DFT results

| Compound | Symmetry | System | Theory | Density of states within about 0.4 eV of the Fermi level [states/eV per atom] |
|---|---|---|---|---|
| Li7Sn2 | #65 | - | r2SCAN meta-GGA | 0.142 |
| Ni8As6BiSb | #42 | - | revPBE | 0.607 |
| Pb2TiTaO6 | P4/mmm | - | revPBE | 0.283 |
| MgScB4 | #47 | neutral B-site vacancy (site 2 of 2), cell size N_atoms = 24 | GGA-PBE | 0.257 |
| VMoC | Cm | under +1% of biaxial strain in the (11-20) plane | r2SCAN meta-GGA | 0.499 |
| NbWS2Se2 | #187 | neutral S on the Se site, cell size N_atoms = 24 | rev-vdW-DF2 | 0.391 |
| Ga4SeS2Te3 | Cm | - | DFT-LDA | 0.284 |
| Co3NiSi8 | C2/m | - | r2SCAN meta-GGA | 0.244 |
| A15 Mo3Ga | Pm-3n | - | r2SCAN meta-GGA | 0.410 |
| Hf2S | #194 | neutral interstitial N, cell size N_atoms = 24 | GGA-PBEsol | 0.398 |
| SrAl4 | I4/mmm | Ge substituting for Al (4-fold site), 1 in 20 | WC | 0.294 |
| Nb2CN | #6 | - | GGA-PBEsol | 0.388 |
| Ge7C | #215 | Si replacing C, 1 out of 4 | GFN1-xTB (tight binding) | 0.075 |
| WRuO4 | Cmmm | P substituting for O (next to 2 Ru and 1 W), 6.25% P | r2SCAN meta-GGA | 0.322 |
| W2C | #162 | neutral C-site vacancy (site 2 of 2), cell size N_atoms = 27 | GGA-PBE | 0.510 |
| PtSSe | C2/m | neutral Se vacancy, 36-atom cell | GFN1-xTB (tight binding) | 0.319 |